compound	symmetry	theory	remark	electron band mass [m0]
NaMgSb (sodium magnesium antimonide)	F-43m, no. 216	MN15-L	-	0.33
Mg3Sb2O8	R-3m	r²SCAN	-	0.33
CsAgC2 (cesium silver carbide)	P4/mmm, no. 123	r²SCAN	-	0.48
CsBiIn2Br6 (cesium bismuth indium bromide)	R3, no. 146	WC	-	1.07
Si3GeS6Se2	P1, no. 1	HSE06+D3(BJ)	-	0.80
Ba2AlTaO6 (barium aluminum tantalum oxide)	Fm-3m, no. 225	r²SCAN	-	0.93
In2BAl2N5	R3m, no. 160	r²SCAN	-	0.21
HfPd2O6 (hafnium palladium oxide)	P-31m, no. 162	GGA-PBEsol	-	0.55
Ba2AgAs	R-3m	TASK	-	0.41
ScAlGe2O7	C2, no. 5	r²SCAN	-	0.44
LuScCu2O4	P-3m1	LDA+U	-	0.59
Ag2TeBr6	R-3, no. 148	rVV10	doubtful	0.78